DFT results

| compound | symmetry | case | method | remark | result | experiment |
|---|---|---|---|---|---|---|
| Ga₂ZnZr | P4/mmm, #123 | - | r²SCAN | - | average volume per atom 16.5 A^3/atom | - |
| CaMo2O4 | Fd-3m | (210) surface | r2SCAN+U | - | specific surface energy 1.65 J m-2 | - |
| chalcopyrite BeGeP₂ | - | - | r2SCAN+rVV10 | - | ΔEf -0.34 eV per atom | - |
| V₂CP MAX phase | P6₃/mmc, #194 | - | r²SCAN | - | average volume per atom 11.0 A^3/atom | - |
| RuLi₄H₅ | I4/m, #87 | (001) facet | r²SCAN | - | WF 2.85 eV | - |
| Mg₃SrGeN₄ | Cm, #8 | - | AFQMC on cohesion (with the RPA's size correction) | - | cohesive energy from auxiliary-field quantum Monte Carlo 4.15 eV per atom; proportion of the cohesion energy arising from correlation effects 46 % | - |
| AlSc₃ | P6₃/mmc, #194 | - | r²SCAN | - | average volume per atom 21.8 A^3/atom | - |
| GeV₄S₈ | F4̄3m, #216 | - | a test of r2SCAN's magnetic order (no splitting calculated) | not an altermagnet | average altermagnetic splitting ⟨ΔE⟩ from HSE06 0.000 eV | - |
| CdHgSeS | R3m, #160 | (022̄1) facet | r2SCAN+rVV10 | - | specific surface energy 0.50 J m-2 | - |
| Li5YO4 | P2/m | - | HSE | - | calculated band gap 5.94 eV | - |
| NbNi15Sb4 | C2/m | - | the RPA on the bulk modulus (on r2SCAN's orbitals) | - | bulk modulus in the random-phase approximation 190 GPa | - |
| cuprous sulfide | P4₃2₁2, #96 | - | r²SCAN | - | shear modulus 32 GPa; E-modulus 87 GPa | - |
| TiZn₂ON₂ | P2₁, #4 | - | r²SCAN | - | ρ_calc 5.15 g/cm3; energy relative to competing phases -11 meV atom⁻¹; cohesive energy of the solid 4.61 eV per atom | - |
| Al₂TeS₂ | Cc, #9 | (331̄) facet | r²SCAN | - | specific surface energy 0.35 J m-2 | - |
| CdMg₂Te₃ | Cc, #9 | (010) facet | r²SCAN | - | valence band maximum below the vacuum level 5.99 eV | - |
| Ni₂Mn | I4₁/amd, #141 | - | r2SCAN with spin-orbit coupling in second variation | - | r2SCAN m_orb at the site with the largest local moment 0.007 Bohr magnetons | - |
| LiAu3In | Cm | - | r²SCAN | - | net spin moment 0.00 μ_B/atom | - |
| chalcopyrite silver gallium telluride | - | - | r2SCAN, Reuss's bound at 300 K | - | bulk modulus (Reuss bound) at 300 K calculated with r²SCAN 44.5 GPa | bulk modulus = 35.7 GPa (chalcopyrite) |
| V₃SrO₈ | C2/m, #12 | - | r2SCAN+U | the magnetic order is undecided | net spin moment 0.08 μ_B/atom | - |
| RuLaBa₂O₆ | C2/m, #12 | - | HSE | - | calculated band gap 2.42 eV | - |
| zinc-blende AlAs | F-43m | (110) surface | r²SCAN | - | specific surface energy 0.86 J m-2 | - |
| hexagonal ZrO | P-62m | - | the RPA on a reaction (on r2SCAN's orbitals) | - | V_avg (RPA, vs. Li, lower cutoff 0.05 V) 0.40 V | - |
| Fe₄Zr₃Ge₄ | Immm, #71 | - | r²SCAN | - | average volume per atom 15.7 A^3/atom | - |
| diiron silicide | P3̄m1, #164 | - | r2SCAN with spin-orbit coupling in second variation | - | r2SCAN m_orb at the site with the largest local moment 0.034 Bohr magnetons | - |